Calculated properties

HSE06 hybrid DFT predicts that Taᵢ in 4H-SiC (4H polytype, charge +2, spin 1/2, about Cs symmetry, nucleus: Ta with 6 C at 2.03 to 2.50 Å and 5 Si at 2.26 to 2.51 Å, part of the defect and with the most spin) has a N↑ − N↓ in the atom's Voronoi cell of 0.388 electrons, a PAW-sphere s spin population of the atom of 0.061 electrons, a Nd↑ − Nd↓ in the atom's PAW sphere of 0.399 electrons and a f-projected spin magnetization within the atom's PAW sphere of 0.002 electrons.

rev-vdW-DF2 gives the band of the O-C stretch of CH2 bonded to C and O (mixed with the C-C stretch of CH3 bonded to C; 2 modes per cell) at the reacting site after the step O-H* + Si(OEt)4 → O-Si(OEt)3* + EtOH on amorphous InGaZnO₄ with a surface OH density of 6.9 nm⁻² (1.2 nm² supercell) (remark: one small patch, and a learned potential made the glass; the product may have lower forms) a bond length averaged over the stretching bonds of 1.449 Å.

DD-RSH-CAM predicts that Ba_In in indium aluminum nitride InAl₇N₈ [Cm, #8] (atomically ordered alloy) has a nearest-neighbour Ba–N distance, charge state -1 of 2.37 Å and a barium displacement from the lattice site in the -1 charge state of 0.17 Å.

HSE06 on r²SCAN geometries gives an O atom (neighbours Ga at 1.88 Å (which has 4 O), Zn at 1.99 Å (4 O), Zn at 2.01 Å (4 O), Zn at 2.02 Å (4 O); 2.99 Å from the defect) at an O vacancy holding one H (charge +1; as H on metal; the missing O was bonded to 2 Ga and 1 Zn; nearest metals Ga at 1.8 Å, Zn at 2.2 Å, Ga at 2.9 Å, Zn at 3.1 Å and Zn at 3.2 Å) in amorphous 1:1:2 indium-gallium-zinc oxide (remark: such values missed their lab check; a learned potential made the glass; includes a lasting rearrangement of the glass) a ¹⁷O quadrupole coupling C_Q (eQV_zz/h) of -3.07 MHz and an EFG asymmetry parameter η of 0.42.

a mean-field microkinetic model on optB88-vdW//rev-vdW-DF2 (worse than guessing on published processes) predicts that thermal ALD cycle RuH₂(PF₃)₄/purge/O₂/purge/H₂/purge for Ru growth on Ru(0001) (doses: 10 Pa for 2 s then 100 Pa for 10 s then 100 Pa for 10 s, with 5 s purges) (remark: this model missed its lab check; unlimited, CVD-like growth from an endless supply of gas; not yet steady) has a net number of Ru atoms deposited per unit area per cycle at 400 °C of 0.95 atoms/nm².

r²SCAN+rVV10 gives wurtzite AlN co-doped with Zn (16.7% of cation sites) and Si (16.7% of cation sites) ((0001) film, +3% biaxial strain, Al₃₂Zn₈Si₈N₄₈ SQS cell, homogeneous polarization switching via the h-BN-like structure) (remark: not checked against measurements) a ΔEsw (switching barrier) of 320.5 meV per formula unit, an energy of the switched state relative to the initial state, with the dopant sites unchanged of -0.2 meV per formula unit and a c-axis spontaneous polarization, half the polarization change on switching of 125.3 μC cm⁻².

HSE06 hybrid DFT predicts that an O vacancy with 2 N in place of 2 O beside it near the interface of Al2SiO5 on GaN(0001) (interface 1 between GaN (Ga face, (0001)) and amorphous Al₂SiO₅, 0.8 Å into the Al₂SiO₅) (remark: one site in one model; involves a charge at which two N have bonded as N2 or its anion; the defect moves or rebonds away from this site) has a total spin magnetization in charge state +2 of 0.00 Bohr magnetons.

r²SCAN+rVV10 predicts that the reaction O-H* + AlEt3 → O-AlEt2* + C2H6 (first ligand exchange) on hydroxylated monoclinic ZrO2(-111), with 4.5 bridging OH per nm² (1.33 nm² cell) has an E_HOMO (slab, vs. vacuum, before reaction) of -6.53 eV, a lowest unoccupied orbital energy of the unreacted slab on the vacuum scale of -2.10 eV and a change in the supercell dipole moment along the outward surface normal from the pre-reaction surface to the TS of -0.31 e Å.

HSE06 on r²SCAN geometries gives a Zn atom (bonded to 4 O; 2.70 Å from the defect) at interstitial H (charge -1; as a hydroxyl; nearest metals Zn at 2.3 Å, Zn at 2.3 Å, Zn at 2.6 Å, Zn at 2.7 Å and In at 2.8 Å) in amorphous 1:3:6 indium-gallium-zinc oxide (remark: such values missed their lab check; a learned potential made the glass; metals trap two of the electrons, and in HSE06 such forms are almost never as stable as charge +1) a ⁶⁷Zn C_Q of -19.5 MHz.

PBEsol ΔSCF on r²SCAN+rVV10 geometries gives a C atom (bonded to 2 F and C; C-F 1.30 Å, C-C 1.33 Å) of intact adsorbed hexafluorobutadiene on amorphous Al2O3 with 7.2 F per nm² (coverage 0.90 per nm²) (remark: not checked against measurements; one small patch, and a learned potential made the glass; the surface is metastable, as it has a lower form) a C 1s core-level shift (CLS) from the line of C with bonds to 2 F and to C in gas-phase C₄F₆ of 0.68 eV.

LAK on r²SCAN geometries gives MgZnO₂(Pmc21):W_Zn 12.5%, 2.6×10²¹ cm⁻³ (ordered alloy, periodic neutral dopants, undoped r2SCAN lattice parameters, site sym. m, w/o SOC) (remark: not checked against measurements; the host is distorted throughout the cell; another form is close in energy, and other methods may prefer it; the valence band edge is ill-defined) a calculated average energy of the next-to-lowest majority-spin dopant-induced band in the gap, from the valence band edge of 2.57 eV, a calculated onset of the second-lowest majority-spin impurity band in the band gap above the VBM of 2.46 eV, a calculated maximum energy of the second-lowest majority-spin in-gap impurity band above the VBM of 2.66 eV, an occupation of the second-lowest majority-spin in-gap impurity band of 100 %, a W character of the second-lowest majority-spin impurity band in the band gap of 72 % and a projected weight on the tungsten dopant's neighbours of the second-lowest majority-spin impurity band in the band gap of 16 %.

r²SCAN ΔSCF on r²SCAN+rVV10 geometries predicts that a C atom (in C9H17N2Zr; bonded to H, 2 C and Zr; one of 5 alike) of the adsorbed product of the step Si-H* + ZrCp(NMe2)3 → Si-Zr(C5H5)(NMe2)2* + HNMe2 on Si₀.₅Ge₀.₅(100)-(2×1) with the dangling bond of every dimer atom saturated by one H (coverage 0.82 × 10¹⁴ cm⁻²) (remark: not checked against measurements; one random arrangement of the alloy; the product may have lower forms) has a C 1s binding energy shift with respect to C bonded to H, 2 C and Zr in the free CpZr(NMe2)3 molecule of -0.20 eV, an initial-state part of the C 1s shift (relative to C bonded to H, 2 C and Zr in gaseous ZrCp(NMe2)3) of 1.00 eV and a final-state (screening) part of the C 1s shift (relative to C bonded to H, 2 C and Zr in gaseous ZrCp(NMe2)3) of -1.20 eV.

optB88-vdW//rev-vdW-DF2 gives the reaction Si3H8* + Cl* → SiH3SiH2SiH2* + HCl* on Ni-terminated δ-Ni2Si(100) (axes b < a < c) precovered with 5.7 Cl per nm² (1.05 nm² cell) (remark: the same calculation in rev-vdW-DF2 missed its lab check on clean surfaces' barriers; the barrier may be too high, as the path starts above the reactants' lowest state; the layer rearranges into a higher form than its reference, and a lower one may exist; close to its periodic image, so may depend on the cell's size; the clean surface's value is doubtful) a transition-state destabilization relative to the clean surface, both energies referenced to the gas (positive = less stable) of 2.40 eV.

ωB97M-V/C-PCM//B3LYP-D4 predicts that F⁻-mediated splitting of Si(OSiH₃)(OH)₂-OSiH₃ (SiO₂ model cluster) at its Si–O bond under aqueous conditions (A-type (associative) path, +1 explicit H2O, 1 M etchant) (remark: this method missed its lab check; with so few waters the barrier may be far off) has an activation free energy at 25 °C (largest rise from the reactants or any earlier minimum) of 47.0 kJ/mol and a log10 of the reaction rate per bond in 1/s from the Eyring equation at 25 °C with 1 M etchant of 4.6.

LAK on r²SCAN+rVV10 geometries gives hexagonal 2H-WSe₂ (P63/mmc) with Se sites 2.08% occupied by F (6.7×10²⁰ dopants/cm³) (bulk layered crystal, periodic neutral dopants, undoped r2SCAN+rVV10 lattice, site symmetry m, no SOC) (remark: not checked against measurements; another form is close in energy, and other methods may prefer it) a F share of the CB edge of 0.7 % and an energy of the minority-spin conduction band edge relative to the majority-spin edge of -0.012 eV.

rev-vdW-DF2 gives the saddle-point configuration for an inward S hop at the Ta(110) surface (S coverage 1.6 × 10¹⁴ cm⁻², lowest-energy adsorption site ↔ lowest-energy subsurface site no deeper than 2.15 Å) (remark: the saddle leads to a state with a displaced host atom) a largest host-lattice atomic displacement u_max of 1.43 Å and an energy penalty for host lattice deformation of 3.12 eV.

r²SCAN+rVV10 predicts that a CuInP2S6-type monolayer of CuGaP2Se6 (uniform polarization reversal at fixed lattice) (remark: not checked against measurements) has a switching barrier of 89.49 meV per 10-atom cell.

r2SCAN meta-GGA predicts that an O vacancy near the interface of orthorhombic HfO2(100) on amorphous SiO2 (4.5 Å into the orthorhombic HfO2 from interface 2, at a site bonded to 3 Hf) (remark: one site in one model; the same calculation in HSE06 missed its lab check) has an effective correlation energy U_eff at charge state +1 of 0.54 eV, an effective correlation energy U_eff at charge state 0 of 1.17 eV and an effective correlation energy U_eff at charge state -1 of 0.05 eV.

HSE06 on r²SCAN geometries predicts that an In atom (neighbours O at 2.08, 2.13, 2.20, 2.46 and 2.57 Å; H at 1.75 Å; nearest metal Ga at 3.02 Å; 1.75 Å from the defect) at an O vacancy holding two H (charge +2; as one H on metal and a hydroxyl; the missing O was bonded to 2 In and 1 Zn; nearest metals In at 1.8 Å, Zn at 2.5 Å, Zn at 2.7 Å, In at 2.8 Å and Zn at 3.2 Å) in amorphous In-Ga-Zn oxide (In:Ga:Zn = 2:1:2) (remark: such values missed their lab check, which had only other elements; a learned potential made the glass; the structure isn't a minimum in HSE06; includes a lasting rearrangement of the glass) has a nuclear quadrupole interaction constant C_Q(¹¹⁵In) of -408 MHz and an EFG asymmetry parameter η of 0.27.

RPBE on r²SCAN+rVV10 geometries predicts that the ZrB₂/o-Hf₀.₅Zr₀.₅O₂/ZrB₂ stack in short circuit ((001)-oriented Pca2_1 film, Zr-terminated (0001) electrodes) (film thickness 8 cation planes, chemically ordered alloy, AlB₂-structured ZrB₂ strained in-plane to match the film, atomically sharp interfaces, single-domain state, P measured from cubic fluorite) (remark: not checked against measurements; the film became distorted at an interface) has an internal electric field along the film normal (positive along the polarization) of -3.8 MV/cm.

r²SCAN+rVV10 gives interfacial Cu in the Mo(110)/two-layer graphene coincidence supercell (substitution at the most compressed Mo site, coverage one solute per 1.12 nm², 16:22 surface-cell coincidence, twist 6.2°, graphene strained -0.1%/-2.6%) (remark: not checked against measurements; an idealized interface, with no sites tried inside the graphene) an E_seg vs. substitutional solute in bulk Mo (E_seg < 0: segregation favored) of -0.60 eV.

DFT (PBEsol) predicts that Mn diffusion along the coincidence interface of Rh(111) with Al-terminated α-Al2O3(0001) (matched at 3:1 surface cells, rotated by 30°, Al2O3 strained by -2.2% and -2.2%) (remark: the same calculation in r2SCAN missed its lab check; an idealized interface; the cell's two interfaces act on each other across the thin layer) has a Mn_Rh–V_Rh pair migration barrier along [-101] of 1.61 eV, a Mn_Rh–V_Rh pair migration barrier along [1-21] of 1.61 eV, an energy barrier for Mn interstitial or interstitialcy migration along [-101] of 1.52 eV and an energy barrier for Mn interstitial or interstitialcy migration along [1-21] of 1.52 eV.

ωB97M-V without VV10//ωB97X-D3(BJ) gives gaseous NbCl4(NEtMe) (name: tetrachloro(ethylmethylamido)niobium) (remark: not checked against measurements) an electronic contribution to the mean static polarizability of 22.6 Å3.

transition-state theory on rev-vdW-DF2//r²SCAN+rVV10 predicts that the reaction GaCH3* → Ga* + CH3* (decomposition of an adsorbed fragment; the group's CH3 moves to a surface Ge atom that is two bonds from its site) bridging the two atoms of one dimer (Ge and Ge) on otherwise clean Ge(001)-2×1 (2.56 nm² cell) (remark: r2SCAN+rVV10 missed its lab check on barriers; the surface rearranged as it relaxed) has a log10 of the rate coefficient in s⁻¹ for crossing the barrier from the path's starting point at 300 °C of 5.4, a log10 of the rate coefficient in s⁻¹ for crossing the barrier from the path's starting point at 400 °C of 6.5 and a log10 of the rate coefficient in s⁻¹ for crossing the barrier from the path's starting point at 500 °C of 7.3.

ωB97M-V without VV10//ωB97X-D3(BJ) predicts that gaseous Ru(CO)4(py) (name: tetracarbonyl(pyridine)ruthenium) has a total dipole moment of 6.82 D.

r²SCAN+rVV10 predicts that a surface Ir atom (bonded to H and 9 Ir; 1.2 Å below the adsorbate-free surface's top heavy atom) beside reacted SiH3(NEt2) (split into C4H11NSi (on Ir and O), OH (with O from the slab, with no bond to the surface) and H (on Ir)) on Ir(111)-(2×2) with 0.25 ML of O in fcc sites (coverage 0.98 × 10¹⁴ cm⁻²) (remark: other products may be lower) has a length of the Ir–H bond of 1.58 Å, a lower end of the Ir–Ir bond-length range of 2.69 Å and a largest bonded Ir–Ir distance of 2.75 Å.

ωB97M(2) with measured sublimation enthalpies gives the reaction Pt(CH3)2(CO)2(g) + 7/2 O2(g) → Pt(s) + 2 CO2(g) + 2 CO(g) + 3 H2O(g) (remark: the same calculation in ωB97M-V missed its lab check) a ΔrH(298 K) of -15.08 eV.

r²SCAN+rVV10 gives ferroelectric t-KNbO₃(001) (P4mm) between (001)-oriented rhodium plates with no voltage across them (thickness 16 cation planes, terminations NbO₂ (bottom) and KO (top), fcc Rh strained to fit the film, abrupt monodomain, upward polarization reached by spontaneous reversal of an initially downward one, plane 1 at the bottom interface) (remark: not checked against measurements) a cation–anion polar displacement along the film normal in cation plane 7 of 0.15 Å, a cation–anion polar displacement along the film normal in cation plane 8 of 0.10 Å, a cation–anion polar displacement along the film normal in cation plane 9 of 0.15 Å, a cation–anion polar displacement along the film normal in cation plane 10 of 0.10 Å, a cation–anion polar displacement along the film normal in cation plane 11 of 0.15 Å and a cation–anion polar displacement along the film normal in cation plane 12 of 0.10 Å.

HSE06 on r²SCAN geometries predicts that an O atom (bonded to 1 In, 1 Ga and 2 Zn; 2.74 Å from the defect) at an O vacancy (charge +2; the missing O was bonded to 2 In and 1 Zn; nearest metals Zn at 2.4 Å, Zn at 2.6 Å, In at 2.7 Å, In at 3.0 Å and In at 3.1 Å) in amorphous 2:1:3 indium-gallium-zinc oxide (remark: such values missed their lab check; a learned potential made the glass) has a ¹⁷O quadrupole coupling C_Q (eQV_zz/h) of -1.90 MHz.

r²SCAN on HSE06 geometries gives Hg on Si's site in alpha-quartz SiO2 [P3221] (charge -1, spin 1/2, about C2 symmetry, nucleus: Si with 4 O at 1.59 to 1.63 Å, 3.21 Å from the atom with the most spin, mean of 2 alike) (remark: the isotropic part lacks core polarization) a ²⁹Si a_iso of 7.29 MHz and a b(²⁹Si) (A∥ = a + 2b) of -0.65 MHz.

r²SCAN+rVV10 with HSE06 band edges gives Bi_S in 1T-HfS₂ (optimal growth conditions for doping, Bi at 0 eV and S at -1.85 eV on a chemical-potential scale where the pure elements are 0) (remark: not checked against measurements) a formation energy (charge +4, Fermi level at VBM) of -1.43 eV, a formation energy (charge +3, Fermi level at VBM) of -0.99 eV, a formation energy (charge +2, Fermi level at VBM) of -0.09 eV, a formation energy (charge +1, Fermi level at VBM) of 0.76 eV, a formation energy (charge 0, Fermi level at VBM) of 2.01 eV and a formation energy (charge -1, Fermi level at VBM) of 3.35 eV.

DD-RSH-CAM gives Cd_Mg in magnesium zinc oxide MgZnO₂ [Pmc2₁, #26] (atomically ordered alloy) a ZPL energy for electron capture by the +1 charge state of 4.50 eV, a relaxation energy for electron capture in charge state +1 of 1.26 eV, a mean phonon energy of the q → q − 1 electron-capture transition with q = +1 of 45 meV, a lower bound on the Huang–Rhys factor S for electron capture in charge state +1 of 28.0, a classical barrier for nonradiative electron capture in the +1 charge state of 2.07 eV and a vertical emission energy for radiative electron capture by the +1 state of 3.23 eV.